DFT results

Ba3HfZr2O9 (Cmmm)
functional: SevenNet-l3i5 (machine-learned potential)
lowest zone-center optical phonon frequency (negative if imaginary): 71.47 cm⁻¹

ZrGe5N8 (R-3m)
functional: PET-OMat-S+D3(BJ) (machine-learned potential)
lowest zone-center optical phonon frequency (negative if imaginary): 84.60 cm⁻¹

LuAuAl (F-43m)
functional: DFT (PBEsol)
lowest zone-center optical phonon frequency (negative if imaginary): 131.5 cm⁻¹

HfZr2O6 (C2)
functional: DFT (PBEsol)
lowest zone-center optical phonon frequency (negative if imaginary): 23.21 cm⁻¹
mean high-frequency relative permittivity: 2.798
mean long-wavelength refractive index: 1.673

GeSi3 (R3m)
functional: CHGNet 0.3.0 (machine-learned potential)
lowest zone-center optical phonon frequency (negative if imaginary): 88.43 cm⁻¹

Hg4S3Se (P3m1)
functional: PET-MAD-S 1.6 (machine-learned potential)
lowest zone-center optical phonon frequency (negative if imaginary): 18.77 cm⁻¹

LaGe2 (P6/mmm)
functional: r2SCAN meta-GGA
lowest zone-center optical phonon frequency (negative if imaginary): -31.99 cm⁻¹

Y2Sc5GaN8 (P4/mmm), (001) plane strained biaxially by +2%
functional: DFT (PBEsol)
lowest zone-center optical phonon frequency (negative if imaginary): -172.7 cm⁻¹